Mg migration along a Σ3 [1-10](112) symmetric tilt boundary of bcc-Mo | RPBE (remark: the same calculation in r2SCAN missed its lab check) | Mg–V pair migration energy along [1-10] (Mo sites): 1.35 eV | Mg–V pair migration energy along [11-1] (Mo sites): 1.18 eV
a-In-Ga-O (cation ratio In:Ga = 2:1), O atom (bonded to 2 In and 2 Ga; to 2 In and 1 Ga without the defect; 2.57 Å from the defect) at an O vacancy holding one H (charge -1; as H on metal; the missing O was bonded to 2 In and 2 Ga; nearest metals In at 1.6 Å, In at 2.0 Å, Ga at 2.2 Å, Ga at 3.0 Å and Ga at 3.3 Å) | DFT (r2SCAN) (remark: such values missed their lab check; a learned potential made the glass; it may ionize in a larger cell; metals trap two of the electrons, and in HSE06 such forms are almost never as stable as charge +1; includes a lasting rearrangement of the glass) | ¹⁷O quadrupole coupling C_Q (eQV_zz/h): 2.76 MHz | EFG tensor asymmetry: 0.36
SiC (P63mc), wurtzite structure, in shear on (0001) along [2-1-10], other stresses relaxed | DFT (r2SCAN) | Cauchy shear stress at 21% shear strain: 29.6 GPa | Cauchy shear stress at 24.5% shear strain: 32.6 GPa | Cauchy shear stress at 28% shear strain: 34.7 GPa | Cauchy shear stress at 31.5% shear strain: 35.7 GPa | Cauchy shear stress at 35% shear strain: 35.5 GPa | Cauchy shear stress at 38.5% shear strain: 33.2 GPa
wz-Al0.67Sc0.33N containing substitutional C and O at anion-site fractions of 2.08% and 2.08%, respectively, stress-free, one quasi-random Al32Sc16CN46O cell, lowest unconstrained path found for polarization reversal in 48 formula units | DFT (LDA) (remark: not checked against measurements) | ΔEsw (switching barrier): 58.2 meV per formula unit